Sr4RhTaO8 [Cmmm], substitutional F on the O site, lattice site 4i, frac. coords [0, 0.16, 0] | r²SCAN with HSE06 band edges | emission linewidth at room temperature for hole capture by the 0 charge state 0.70 eV
Cu2HgSiTe3Se [Cm], substitutional Cr on the Cu site, defect formation energy minimized over growth conditions | r²SCAN+rVV10 with HSE06 band edges (remark: further charges may be stable) | formation energy (E_F = E_g/2) 1.52 eV
Fe0.5Cd0.5Pt [P4/mmm], random alloy | r2SCAN | E_form -0.30 eV/atom
anorpiment (As2S3), (001) facet, top layer S, then As, S, As, S and S | r²SCAN+rVV10 | E_cleav 19.0 meV/Å² | mean in-plane tensile surface stress -0.1 N/m
anti-K2NiF4-type Ba4Sb2O (001), top layer Ba, then Sb | r²SCAN+rVV10 | surface formation energy 0.42 J/m2
Ca3MgSi2O8 (101) [P2_1/c], top layer Ca, then Ca2O2, from the bulk band edges | r2SCAN | electron affinity -0.59 eV
La3AgSiS7 [P6_3], substitutional Zr on the La site, defect formation energy minimized over growth conditions | r²SCAN with HSE06 band edges (remark: further charges may be stable) | formation energy (E_F = E_g/2) 1.07 eV
scheelite LuVO4 (112), top layer O, then 2 O | r2SCAN | displacement of surface oxygen atoms away from the middle of the slab -0.07 angstrom
CsLiSO4 [Pnma], Cs vacancy, in the growth that favours it most | r²SCAN with HSE06 band edges (remark: further charges may be stable; The perfect crystal gains by a distortion that a defect or a carrier set off in another calculation, so it is probably unstable at 0 K, and these numbers are for the undistorted form) | formation energy (E_F = E_g/2) -0.80 eV
KEr(SO4)2 (021) [P2_1/c], top layer K (out of KS), then O, O, K, O, S (out of KS) and S | r2SCAN | displacement of surface potassium atoms away from the middle of the slab -0.16 angstrom
Ni2GeSi [Pmn21], neutral Si vacancy, Si-rich | r2SCAN | ΔE_f 1.80 eV
ZrSiO4 [I4_1/amd], substitutional N on the O site adjacent to substitutional N on the O site | PBE0 (remark: N_O–N_O(+4) may not be converged; the host may rearrange around N_O–N_O(+3); the host may rearrange around N_O–N_O(+4)) | E(4+/3+) - E_VBM 1.12 eV
CdZnTe2 [I-42d], (110) surface, ending in Te over CdZn | r²SCAN+rVV10 | displacement of surface tellurium atoms away from the middle of the slab 0.21 angstrom
KTaS5 [P2_1/c], substitutional Br on the S site, 4e Wyckoff site, (x, y, z) = (0.45, 0.08, 0.05) | r²SCAN with HSE06 band edges | unpaired electron number in the q = +1 state 0.00 | unpaired electron number in the q = 0 state 1 | unpaired electron number in the q = -1 state 0.00
ScSiSe3 [R-3], substitutional Cl on the Se site, defect formation energy minimized over growth conditions | r²SCAN+rVV10 with HSE06 band edges | ΔE_f(q = +1) with the Fermi energy at the VBM -0.24 eV | ΔE_f(q = -1) with the Fermi energy at the VBM 3.28 eV
zircon-type CaCrO4, substitutional Dy on the Ca site | r²SCAN with HSE06 band edges (remark: further charges may be stable; Its formation energy is below zero at every Fermi level, so either the crystal takes up this defect in bulk, or a competing phase that would limit it isn't listed) | emission linewidth at room temperature for hole capture by the 0 charge state 0.65 eV
CuMg2GaS4 [I-42m], Mg-on-Ga antisite | HSE06 (remark: further charges may be stable) | E(0/-) - E_VBM 0.50 eV | E_CBM - E(0/-) 2.46 eV
Ge3As2P [C2/m] | r²SCAN+rVV10 | layer thickness d (between outermost atomic centres) 4.82 angstrom | repeat distance per layer in the bulk 6.73 angstrom | minimum interatomic separation between neighbouring layers 3.50 angstrom
Bi2SiO5 (110) [Cmc2_1], top layer Bi, then O | r2SCAN | displacement of surface bismuth atoms away from the middle of the slab 0.17 angstrom
B2AsP [P-4m2], substitutional O on the P site | HSE06 | E(+/0) - E_VBM 0.58 eV | E_CBM - E(+/0) 1.22 eV
Al2GeO5 [Pnnm], vacancy on the O sublattice, Wyckoff site 4g, x = 0.07, y = 0.14, z = 0, growth conditions minimizing the defect's E_form | r²SCAN with HSE06 band edges (remark: further charges may be stable; The perfect crystal gains by a distortion that a defect or a carrier set off in another calculation, so it is probably unstable at 0 K, and these numbers are for the undistorted form) | ΔE_f(q = +2) with the Fermi energy at the VBM -4.10 eV | ΔE_f(q = +1) with the Fermi energy at the VBM -1.62 eV | ΔE_f(q = 0) with the Fermi energy at the VBM 1.02 eV
WRu7 [P-6m2], dilute solid solution of gold | r2SCAN (remark: it replaces Ru) | ΔH_sol at saturation 0.91 eV | change in volume on solute incorporation 3.0 Å³ per solute atom
alpha-quartz SiO2 [P3221], Mg on Si's site next to a vacancy of O | HSE06 | E_bind for Fermi level in the middle of the gap (positive if bound) 3.00 eV | E_bind for Fermi level at the conduction band minimum (positive if bound) 0.53 eV
Mg2CdZnO4 [I-42m], Li on Mg's site | r²SCAN with HSE06 band edges (remark: further charges may be stable) | ZPL energy for electron capture by the 0 charge state 1.93 eV | reorganisation energy λ for electron capture by a centre of charge 0 0.84 eV | mean phonon energy ħω for electron capture at q = 0 49 meV | lower-bound Huang-Rhys factor for capture of an electron by the defect with charge 0 17.2 | classical electron capture barrier for charge state 0 0.35 eV | luminescence peak if a centre of charge 0 captures an electron radiatively 1.09 eV
LaYS3 (100) [P2_1/m], top layer S, then Y (out of YS), S (out of YS) and LaS | r2SCAN | filled surface-state position with respect to the VB maximum 0.40 eV | mean in-plane tensile surface stress 0.3 N/m
GaTe [P-6m2] | r²SCAN+rVV10 | calculated bandgap in the monolayer limit 1.84 eV | calculated minimum direct band gap of the monolayer 2.38 eV | calculated monolayer band gap with spin-orbit coupling 1.71 eV
AgZnGaTe3 (010) [Cm], top layer AgZnGaTe3, then AgZnGaTe3, from the bulk band edges | r²SCAN+rVV10 | valence band maximum below the vacuum level 4.85 eV
MgCd2ZnTe4 [I-4], substitutional Al on the Mg site | r²SCAN+rVV10 with HSE06 band edges | E(+/0) - E_VBM 2.12 eV | E_CBM - E(+/0) 0.02 eV
orthorhombic As2O5, native As interstitial, equilibrated with the crystal's decomposition phases | r²SCAN with HSE06 band edges | ΔE_f(q = +3) with the Fermi energy at the VBM -3.85 eV | ΔE_f(q = +1) with the Fermi energy at the VBM 1.10 eV | ΔE_f(q = 0) with the Fermi energy at the VBM 4.79 eV
Ho2CuGe6 (001) [Amm2], top layer 2 Ge, then 2 Ge and Cu and, on the other side, top layer Ho, then Ge | r2SCAN | average surface energy 1.13 J/m2 | azimuthally averaged mean surface stress (tensile > 0) 0.5 N/m
Ba3SnTeS4 [Cmcm], substitutional K on the Ba site, 8f position, fractional coordinates 0, 0.35, 0.02, synthesis conditions most favouring the defect | r²SCAN+rVV10 with HSE06 band edges (remark: further charges may be stable) | ΔE_f(q = 0) with the Fermi energy at the VBM 0.64 eV | ΔE_f(q = -1) with the Fermi energy at the VBM 1.32 eV
Sr4SeS3 [C2/m], substitutional N on the Se site | r²SCAN+rVV10 with HSE06 band edges | unpaired electron number in the q = +1 state 2 | unpaired electron number in the q = 0 state 1 | unpaired electron number in the q = -1 state 0.00